Q: What does DFT-r2SCAN give for CsTlF2 [C2/m]?
A: The energy above the convex hull is 11 meV/atom, the cohesive energy E_c is 3.49 eV per atom, the ρ_calc is 6.23 g/cm3 and the formation energy with SOC is -2.322 eV per atom.

Q: What does DFT-r2SCAN give for NbFeRhPt [Pmmm]?
A: The bulk modulus B_0 is 232 GPa.

Q: What does r²SCAN+rVV10 give for Cs3Pr2ScSe6 [C2/m] (remark: 4f levels left out)?
A: The calculated electronic band gap is 1.9 eV.

Q: What does DFT-r2SCAN give for Heusler Ru2TiGa [Fm-3m]?
A: The real dielectric function ε_1(633 nm) is 21 and the ε_2 at 633 nm is 21.